Relaxed structures from a DFT study of Ge on C's site next to interstitial C in C (Fd-3m)

They can include metastable forms, forms that only their symmetry keeps from distorting, and reference structures, such as a clean host or a free molecule. Many lattices were held, and may come from another functional. Learned potentials proposed many of the starting structures, and made any amorphous part.

A supercell with the defect (216 C and 1 Ge atoms, charge -2), relaxed in r2SCAN:
217
Lattice="0 0 10.6793 0 -10.6793 0 10.6793 0 0" pbc="T T T"
C 4.002 -10.252 0.436
C 0.442 -10.235 0.443
C 2.23 -8.461 0.449
C 0.452 -6.675 0.442
C 7.564 -6.666 0.446
C 2.225 -4.898 0.445
C 5.787 -4.877 0.43
C 9.351 -4.893 0.438
C 0.446 -3.115 0.441
C 3.999 -3.119 0.435
C 7.569 -3.117 0.429
C 5.777 -1.365 0.415
C 2.22 -1.338 0.44
C 9.345 -1.333 0.441
C 7.557 -10.23 0.456
C 5.782 -8.456 0.458
C 9.339 -8.45 0.452
C 4.009 -6.681 0.461
C 3.118 -9.354 1.338
C 10.232 -9.344 1.335
C 1.348 -7.569 1.331
C 8.449 -7.555 1.346
C 3.119 -5.786 1.339
C 10.246 -5.781 1.325
C 6.676 -5.741 1.307
C 1.336 -4.008 1.331
C 4.891 -4.001 1.323
C 8.464 -3.988 1.315
C 6.677 -2.25 1.307
C 3.105 -2.238 1.325
C 10.236 -2.221 1.33
C 4.887 -0.51 1.285
C 8.451 -0.451 1.331
C 1.329 -0.447 1.33
C 6.648 -9.349 1.359
C 4.913 -7.567 1.358
C 2.217 -10.251 2.222
C 5.755 -10.335 2.158
C 9.334 -10.232 2.227
C 0.462 -8.453 2.21
C 4.025 -8.492 2.244
C 2.241 -6.681 2.228
C 9.361 -6.654 2.211
C 5.801 -6.594 2.196
C 0.455 -4.895 2.219
C 4 -4.877 2.219
C 7.583 -4.852 2.196
C 2.216 -3.119 2.218
C 5.783 -3.122 2.209
C 9.358 -3.115 2.214
C 3.989 -1.369 2.208
C 7.568 -1.386 2.189
C 0.441 -1.335 2.22
C 7.522 -8.432 2.274
C 4.817 -9.56 3.033
C 8.432 -9.353 3.131
C 1.342 -9.346 3.11
C 3.139 -7.567 3.133
C 10.265 -7.563 3.084
C 6.733 -7.331 3.095
C 1.345 -5.783 3.112
C 4.888 -5.736 3.108
C 8.511 -5.685 3.078
C 3.103 -4.001 3.11
C 6.681 -3.989 3.104
C 10.258 -3.99 3.11
C 4.883 -2.253 3.102
C 1.322 -2.235 3.112
C 8.47 -2.244 3.103
C 6.685 -0.552 3.056
C 3.066 -0.508 3.107
C 10.235 -0.447 3.115
C 7.663 -6.509 3.94
C 7.599 -10.423 3.971
C 3.94 -10.333 3.974
C 0.446 -10.233 4.002
C 5.744 -9.131 3.953
C 2.239 -8.456 4.002
C 9.379 -8.43 3.967
C 0.462 -6.67 3.998
C 3.977 -6.593 4.02
C 2.211 -4.876 4.006
C 5.787 -4.86 4.007
C 9.384 -4.851 3.994
C 0.453 -3.116 4.001
C 3.99 -3.122 4.001
C 7.575 -3.116 4
C 2.197 -1.365 3.996
C 5.772 -1.395 3.991
C 9.374 -1.37 4.005
C 5.969 -7.849 4.192
C 8.59 -7.407 4.748
C 6.581 -9.838 4.798
C 3.139 -9.348 4.867
C 10.237 -9.339 4.891
C 1.345 -7.563 4.891
C 10.269 -5.752 4.894
C 3.087 -5.741 4.895
C 6.694 -5.702 4.915
C 1.332 -3.996 4.894
C 4.885 -3.989 4.901
C 8.475 -3.986 4.896
C 3.087 -2.25 4.896
C 6.676 -2.247 4.895
C 10.256 -2.238 4.892
C 4.836 -0.551 4.904
C 8.496 -0.522 4.891
C 1.336 -0.447 4.89
C 4.875 -7.329 4.955
Ge 7.364 -8.424 5.584
C 4.053 -8.43 5.744
C 5.753 -10.422 5.816
C 9.363 -10.263 5.791
C 2.237 -10.23 5.776
C 0.45 -8.453 5.78
C 2.227 -6.666 5.783
C 9.379 -6.636 5.762
C 0.46 -4.882 5.783
C 3.977 -4.851 5.803
C 7.577 -4.856 5.796
C 2.209 -3.117 5.788
C 5.781 -3.116 5.795
C 9.36 -3.114 5.789
C 3.97 -1.386 5.787
C 7.578 -1.375 5.796
C 0.457 -1.341 5.786
C 5.72 -6.508 5.883
C 4.911 -9.352 6.652
C 8.52 -9.427 6.74
C 1.343 -9.342 6.669
C 3.126 -7.556 6.669
C 10.235 -7.564 6.666
C 1.336 -5.783 6.677
C 8.454 -5.77 6.674
C 4.858 -5.684 6.731
C 3.095 -3.988 6.683
C 6.676 -3.986 6.694
C 10.241 -4.004 6.677
C 1.334 -2.225 6.675
C 4.883 -2.243 6.689
C 8.465 -2.239 6.685
C 3.111 -0.451 6.67
C 6.671 -0.521 6.715
C 10.252 -0.459 6.67
C 6.528 -7.407 6.811
C 7.572 -10.263 7.583
C 0.452 -10.234 7.563
C 4.008 -10.232 7.553
C 9.352 -8.471 7.571
C 2.232 -8.45 7.559
C 5.748 -8.43 7.599
C 0.444 -6.677 7.563
C 3.992 -6.654 7.582
C 7.543 -6.636 7.598
C 2.218 -4.892 7.571
C 5.775 -4.85 7.604
C 9.347 -4.893 7.566
C 0.445 -3.114 7.567
C 3.995 -3.115 7.578
C 7.57 -3.114 7.579
C 5.787 -1.369 7.593
C 2.222 -1.333 7.565
C 9.349 -1.339 7.568
C 3.115 -9.344 8.452
C 6.672 -9.34 8.457
C 10.246 -9.339 8.466
C 1.338 -7.565 8.455
C 4.864 -7.563 8.485
C 8.447 -7.564 8.455
C 3.105 -5.781 8.466
C 6.674 -5.752 8.489
C 10.234 -5.787 8.454
C 1.332 -4.004 8.456
C 4.89 -3.989 8.478
C 8.457 -4.004 8.461
C 3.11 -2.221 8.456
C 6.672 -2.237 8.475
C 10.236 -2.225 8.456
C 8.45 -0.459 8.472
C 1.334 -0.444 8.453
C 4.895 -0.447 8.454
C 2.223 -10.235 9.34
C 5.783 -10.233 9.345
C 7.561 -8.453 9.349
C 9.343 -6.676 9.343
C 0.445 -4.896 9.344
C 2.222 -3.115 9.344
C 9.347 -3.114 9.344
C 0.444 -1.334 9.343
C 4.001 -1.335 9.34
C 9.344 -10.234 9.35
C 0.452 -8.457 9.351
C 3.991 -8.453 9.36
C 2.223 -6.675 9.351
C 5.779 -6.67 9.361
C 4 -4.895 9.354
C 7.564 -4.882 9.359
C 5.782 -3.116 9.352
C 7.567 -1.341 9.355
C 1.338 -9.345 10.237
C 4.89 -9.347 10.241
C 8.45 -9.342 10.242
C 3.111 -7.569 10.247
C 6.672 -7.563 10.244
C 10.235 -7.565 10.237
C 1.335 -5.786 10.234
C 4.893 -5.784 10.244
C 8.457 -5.783 10.236
C 3.111 -4.008 10.235
C 6.674 -3.996 10.231
C 10.236 -4.004 10.231
C 1.332 -2.225 10.232
C 4.892 -2.235 10.22
C 8.455 -2.225 10.234
C 3.11 -0.447 10.227
C 6.67 -0.448 10.235
C 10.233 -0.444 10.234
